Computed values

Q: What does PBE give for a Pb substitutional on Bi (Pb_Bi) (site 2 of 2) in NiBi2TiS6 (R3) (1 in every 8 substituted) (remark: not the ground state)?
A: The net μ_spin per cell is 7 Bohr magnetons and the largest local magnetic moment (spin contribution) is 1.053 Bohr magnetons.

Q: What does r²SCAN+rVV10 give for a neutral Mo antisite on the S site (Mo_S) (site 2 of 4) in W3MoS8 (Pmm2) (24-atom simulation cell)?
A: The net μ_spin per cell is 2.001 Bohr magnetons and the largest local magnetic moment (spin contribution) is 1.935 Bohr magnetons.

Task: estimate the vdW-DF result for an As substitutional on S (As_S) (site 1 of 3) in Cd4ZnS3Se2 (Cm) (1 in every 9 substituted) (remark: doubtful: the moment doesn't fit the electron count, so bands are partly filled on this k-mesh).
Answer: net μ_spin per cell 0.503 Bohr magnetons and largest local magnetic moment (spin contribution) 0.193 Bohr magnetons

Task: estimate the PBEsol result for a Pb substitutional on Ti (Pb_Ti) in a sheet of TiBr3 (titanium tribromide) (1 in every 8 substituted) (remark: doubtful).
Answer: net μ_spin per cell 6 Bohr magnetons